Calculated properties

| Crystal | Case | Theory | Remark | Log10 of the binding constant at 25 °C |
|---|---|---|---|---|
| reaction [Pb(H2O)6]²⁺ + C3H2O4²⁻ ⇌ [Pb(C3H2O4)(H2O)3] + 3 H2O in aqueous solution | ligand, in any protonation state: malonate | DLPNO-CCSD(T)/CBS//B3LYP-D4 plus ωB97M-V/SMD solvation with no outer waters | the same calculation in ωB97M-V/SMD missed its lab check; the method's mean absolute error on like measurements is 9.5 log units | 13.3 |